| Crystal | Symmetry | System | Method | Calculated minimum direct band gap [eV] | E(ε) − E(0) [meV/atom] | Longitudinal stress in uniaxial tension (+) or compression (−) [GPa] |
|---|---|---|---|---|---|---|
| Al2InAs3 | Cmc21 | +1.5% strain along [001], no Poisson relaxation | DFT-HSE06 | 1.823 | 2.441 | 2.100 |